Simulation summary

| crystal | system | functional | remark | result |
|---|---|---|---|---|
| ZnO, layered hexagonal, buckling suppressed by constraint, cation-site dopants Li (25%) and In (25%) | stress-free, Zn24Li12In12O48 SQS supercell, one configuration | r2SCAN meta-GGA | not checked against measurements | lattice constant a 3.503 angstrom; lattice constant c 4.474 angstrom |
| layered hexagonal (held flat) Al0.75Sc0.25N with As on 4.17% of the anion sites | stress-free, one quasi-random Al36Sc12N46As2 cell | DFT-LDA | not checked against measurements | lattice constant a 3.404 angstrom; lattice constant c 4.297 angstrom |
| layered hexagonal (held flat) ZnO with Li on 4.17% of the cation sites and B on 4.17% of the cation sites | stress-free, one quasi-random Zn44Li2B2O48 cell | r2SCAN+rVV10 | not checked against measurements | lattice constant a 3.352 angstrom; lattice constant c 4.537 angstrom |
| rock salt AlN with C on 2.08% of the anion sites and O on 2.08% of the anion sites | fully relaxed Al48CN46O supercell | r2SCAN+rVV10 | not checked against measurements | lattice constant a 4.039 angstrom |